Computed values

SevenNet-l3i5 (machine-learned potential) gives the tin silicide Sn3Si2 (space group Imm2) (under uniaxial strain of +1% in the [010] direction, other dimensions fixed) an energy relative to the unstrained cell of 0.693 meV/atom and a uniaxial stress, positive in tension of 0.758 GPa. MACE-MPA-0 (machine-learned potential) predicts that the rubidium potassium lithium selenide RbKLi2Se2 (space group P4mm) (-1.5% biaxial strain parallel to (110)) has an energy relative to the unstrained cell of 1.846 meV/atom and a mean in-plane stress, positive in tension of -0.790 GPa.